First-principles data

Fe on Si's site in beta-Si3N4 (P63/m) (net spin 4 μB at charge 0 and 5 μB at charge -1) was studied in DD-r2SCAN (remark: the spin is unsure; may be a broken-symmetry spin state; such values missed their lab check), where its relaxation energy (charge 0, from the geometry of charge -1) equals 0.74 eV, its Huang Rhys factor (charge 0, from the geometry of charge -1) equals 10, its effective phonon energy (charge 0, along the 0/-1 configuration coordinate) equals 63 meV, its relaxation energy (charge -1, from the geometry of charge 0) equals 0.85 eV, its Huang Rhys factor (charge -1, from the geometry of charge 0) equals 11 and its effective phonon energy (charge -1, along the 0/-1 configuration coordinate) equals 72 meV.

Within DD-r2SCAN, Pt on Si's site in 4H-SiC (P63mc) (on the hexagonal site of Si, net spin 2 μB at charge 0 and 3 μB at charge -1) (remark: the spin is unsure; such values missed their lab check) is found to have a relaxation energy (charge 0, from the geometry of charge -1) of 0.29 eV, a Huang Rhys factor (charge 0, from the geometry of charge -1) of 4.0, an effective phonon energy (charge 0, along the 0/-1 configuration coordinate) of 60 meV, a relaxation energy (charge -1, from the geometry of charge 0) of 0.31 eV, a Huang Rhys factor (charge -1, from the geometry of charge 0) of 4.2 and an effective phonon energy (charge -1, along the 0/-1 configuration coordinate) of 63 meV.

Within DFT-HSE06, the Rh_i defect in monoclinic hafnium oxide (P2_1/c, no. 14) (net spin 0 μB at charge +1 and 1 μB at charge 0) (remark: one charge is never the lowest (negative U); a lower electronic state was found; such values missed their lab check) is found to have a relaxation energy (charge +1, from the geometry of charge 0) of 1.70 eV, a Huang Rhys factor (charge +1, from the geometry of charge 0) of 67, an effective phonon energy (charge +1, along the +1/0 configuration coordinate) of 22 meV, a relaxation energy (charge 0, from the geometry of charge +1) of 1.43 eV, a Huang Rhys factor (charge 0, from the geometry of charge +1) of 58 and an effective phonon energy (charge 0, along the +1/0 configuration coordinate) of 21 meV.

The P_O defect in low quartz (silica) (net spin 2 μB at charge +1 and 1 μB at charge 0) was studied in DFT-HSE06 (remark: the spin is unsure; such values missed their lab check), where its relaxation energy (charge +1, from the geometry of charge 0) equals 1.20 eV, its Huang Rhys factor (charge +1, from the geometry of charge 0) equals 32, its effective phonon energy (charge +1, along the +1/0 configuration coordinate) equals 30 meV, its relaxation energy (charge 0, from the geometry of charge +1) equals 1.30 eV, its Huang Rhys factor (charge 0, from the geometry of charge +1) equals 33 and its effective phonon energy (charge 0, along the +1/0 configuration coordinate) equals 32 meV.

Within DFT-HSE06, a vacancy of O in InGaZnO4 (P2/m) (with its cations ordered, on the O site with 3 In + 1 Zn neighbours at a mean 2.12 Å, net spin 0 μB at charge +2 and 1 μB at charge +1, in a metastable form at charge +2) (remark: one charge is never the lowest (negative U); from an extrapolated curve; such values missed their lab check) is found to have a relaxation energy (charge +1, from the geometry of charge +2) of 0.88 eV and a Huang Rhys factor (charge +1, from the geometry of charge +2) of 44.

The v_N defect in α-gallium nitride (net spin 0 μB at charge +3 and 1 μB at charge +2) was studied in DFT-r2SCAN (remark: one charge is never the lowest (negative U); one charge would lose its carrier to a band; such values missed their lab check), where its relaxation energy (charge +3, from the geometry of charge +2) equals 0.73 eV, its Huang Rhys factor (charge +3, from the geometry of charge +2) equals 32, its effective phonon energy (charge +3, along the +3/+2 configuration coordinate) equals 19 meV, its relaxation energy (charge +2, from the geometry of charge +3) equals 0.87 eV, its Huang Rhys factor (charge +2, from the geometry of charge +3) equals 36 and its effective phonon energy (charge +2, along the +3/+2 configuration coordinate) equals 21 meV.

Within DD-r2SCAN, the Y_i defect in diamond cubic silicon (net spin 1 μB at charge +2 and 2 μB at charge +1) (remark: the spin is unsure; such values missed their lab check) is found to have a relaxation energy (charge +2, from the geometry of charge +1) of 0.07 eV, a Huang Rhys factor (charge +2, from the geometry of charge +1) of 2.6, an effective phonon energy (charge +2, along the +2/+1 configuration coordinate) of 26 meV, a relaxation energy (charge +1, from the geometry of charge +2) of 0.06 eV, a Huang Rhys factor (charge +1, from the geometry of charge +2) of 2.5 and an effective phonon energy (charge +1, along the +2/+1 configuration coordinate) of 25 meV.

The F_i defect in monoclinic zirconia (P2_1/c, no. 14) (net spin 2 μB at charge +1 and 1 μB at charge 0, in a metastable form at charge 0) was studied in DD-r2SCAN (remark: the same atoms are lower as another defect; from an extrapolated curve; such values missed their lab check), where its relaxation energy (charge +1, from the geometry of charge 0) equals 1.36 eV and its Huang Rhys factor (charge +1, from the geometry of charge 0) equals 36.